α-MoO3(010) (initially bare) at a coverage of 5.4 HF/nm², 1.29 nm² supercell by r²SCAN+rVV10 (remark: a rebuilt layer, which a real surface needn't reach; from a provisional projection; the slab may be too thin) => bond-averaged F-Mo ICOHP for added F atoms with Mo coordination number 1 -5.78 eV, mean F-Mo bond order (ICOBI) for added F bonded to 1 Mo 0.74
slab of Mo(110) with preadsorbed O (0.50 ML, 2×1 pattern, threefold hollow positions) and 14.3 F atoms subsequently adsorbed per nm², 1.12 nm² supercell by r²SCAN+rVV10 (remark: a rebuilt layer, which a real surface needn't reach; from a provisional projection) => bond-averaged F-Mo ICOHP for added F atoms with Mo coordination number 2 -3.03 eV, mean F-Mo bond order (ICOBI) for added F bonded to 2 Mo 0.34